{"compound": "hexagonal VSi₂", "method": "r2SCAN+rVV10", "remark": "the magnetic order is undecided", "max. atomic moment [Bohr magnetons]": 0.17, "spontaneous magnetization [T]": 0.06, "abs(P(EF)) [%]": 16, "energy advantage of parallel spin alignment over the best alternative arrangement [meV per magnetic atom]": 1}